DFT-r2SCAN run on ScTlSe2 (space group P63/mmc, hexagonal) finished: min. optical phonon freq. at Γ (imag. as negative) = 33.60 cm-1, Tr(κ_L)/3 at 300 K = 1.609 W m⁻¹ K⁻¹, κ_ph(300 K) perpendicular to the c axis = 1.943 W m⁻¹ K⁻¹, κ_L along the c axis at 300 K = 0.941 W m⁻¹ K⁻¹, mean phonon thermal conductivity κ_ph at 300 K, excluding phonon-isotope scattering = 1.616 W m⁻¹ K⁻¹
DFT-r2SCAN run on K2Sr2AsP (space group P-4m2, tetragonal) finished: min. optical phonon freq. at Γ (imag. as negative) = 72.28 cm-1, orientationally averaged electronic relative permittivity ε_r,∞ = 5.143, n_∞ (orientational average) = 2.268
N12 run on In3Al2P2Sb3 (space group R3m, rhombohedral), under uniaxial strain of +3% in the [1-100] direction finished: min. optical phonon freq. at Γ (imag. as negative) = 27.43 cm-1
DFT-PBEsol run on L11 CuNi (space group R-3m) finished: min. optical phonon freq. at Γ (imag. as negative) = 138.0 cm-1
MACE-MPA-0 (machine-learned potential) run on Ba2CdIn2O6 (space group C2/m, monoclinic) finished: min. optical phonon freq. at Γ (imag. as negative) = -88.31 cm-1
PET-OMAD-S (machine-learned potential) run on MgCuZnCdSe4 (space group I-4, tetragonal), P = 6 GPa finished: min. optical phonon freq. at Γ (imag. as negative) = 47.11 cm-1
DFT-HSE06 run on TiMoN (space group P4/nmm, tetragonal) finished: min. optical phonon freq. at Γ (imag. as negative) = 146.7 cm-1
DFT-r2SCAN run on K3BiSe4 (space group C2/m, monoclinic), in the Ag3BiSe4 lattice finished: min. optical phonon freq. at Γ (imag. as negative) = -67.69 cm-1
DFT-PBEsol run on KCo2As2 (space group I4/mmm, tetragonal) finished: min. optical phonon freq. at Γ (imag. as negative) = 115.6 cm-1, ρ_ph(300 K) in the ab plane = 17.45 micro-ohm cm, phonon-induced electrical resistivity in the c direction at 300 K = 81.67 micro-ohm cm, electron-phonon interaction constant lambda = 0.219, electron mean free path λ (300 K) = 10.19 nm
DFT-r2SCAN run on Ag2ZnSnS3Se (space group Cm) finished: min. optical phonon freq. at Γ (imag. as negative) = 39.92 cm-1
rVV10 run on W2Se3Te (space group P3m1, trigonal), biaxially strained by -1.5% in the (0001) plane finished: min. optical phonon freq. at Γ (imag. as negative) = 21.07 cm-1
PET-OMat-S (machine-learned potential) run on Cd2Hg2SeTe3 (space group Pmm2) finished: min. optical phonon freq. at Γ (imag. as negative) = 23.21 cm-1, Tr(κ_L)/3 at 300 K = 1.175 W m⁻¹ K⁻¹, mean phonon thermal conductivity κ_ph at 300 K, excluding phonon-isotope scattering = 1.178 W m⁻¹ K⁻¹
PET-OMat-S (machine-learned potential) run on YNi3Al2 (space group Cmmm) finished: min. optical phonon freq. at Γ (imag. as negative) = 102.2 cm-1
DFT-HSE06 run on FeCoSi2 (space group P4/mmm) finished: min. optical phonon freq. at Γ (imag. as negative) = 170.9 cm-1
DFT-PBEsol run on Mg3RhGa2 (space group Immm) finished: min. optical phonon freq. at Γ (imag. as negative) = 74.72 cm-1
r2SCAN+rVV10 run on PbHgSe2 (space group R3m, rhombohedral) finished: min. optical phonon freq. at Γ (imag. as negative) = 15.60 cm-1
MACE-MPA-0 (machine-learned potential) run on Y3PdZn2 (space group P4/mmm) finished: min. optical phonon freq. at Γ (imag. as negative) = 61.32 cm-1
DFT-PBEsol run on Na3BiS4 (space group I-43m, cubic) finished: min. optical phonon freq. at Γ (imag. as negative) = 47.30 cm-1, birefringence (n_e − n_o) = 0.000
PET-MAD-S 1.6 (machine-learned potential) run on Ac2Lu2Te5S (space group Cm, monoclinic), biaxially strained by -0.8% in the (010) plane finished: min. optical phonon freq. at Γ (imag. as negative) = 39.91 cm-1
DFT-PBEsol run on ScInS2 (space group P63/mmc, hexagonal) finished: min. optical phonon freq. at Γ (imag. as negative) = 36.88 cm-1
DFT-PBEsol run on Ti4AgSiN2 (space group P-6m2, hexagonal) finished: min. optical phonon freq. at Γ (imag. as negative) = 86.43 cm-1, ρ_ph(300 K) in the ab plane = 21.36 micro-ohm cm, phonon-induced electrical resistivity in the c direction at 300 K = 79.35 micro-ohm cm, electron-phonon interaction constant lambda = 0.312, electron mean free path λ (300 K) = 6.559 nm
DFT-HSE06 run on C15 NbCr2 (space group Fd-3m, cubic), under uniaxial strain of +1.6% in the [001] direction finished: min. optical phonon freq. at Γ (imag. as negative) = 194.2 cm-1
vdW-DF3-opt2 run on palladium diselenide (space group P21/c, monoclinic), P = 3 GPa finished: min. optical phonon freq. at Γ (imag. as negative) = 52.91 cm-1
DFT-r2SCAN run on Rb5AuI4 (space group I4/mmm, tetragonal), in the Cs5AuI4 lattice finished: min. optical phonon freq. at Γ (imag. as negative) = 15.40 cm-1, orientationally averaged electronic relative permittivity ε_r,∞ = 2.571, n_∞ (orientational average) = 1.603, birefringence (n_e − n_o) = -0.004